SevenNet-0 (machine-learned potential) run on Ba₃NbSn₂O₉ [P3̄m1, trigonal] finished: Hill-averaged shear modulus GH = 69.71 GPa, VRH Young's modulus = 171.3 GPa, highest Γ-point phonon frequency of the simulation cell = 514.6 cm-1, Poisson's ratio (Hill) = 0.229, longitudinal sound speed in the polycrystalline material = 5.500 km s⁻¹, transverse sound velocity vt of the polycrystalline aggregate = 3.262 km s⁻¹
r²SCAN+D3(BJ) run on NbS₂Br₂ [C2/m, monoclinic], two-dimensional crystal, layer count 1 finished: IP = 5.89 eV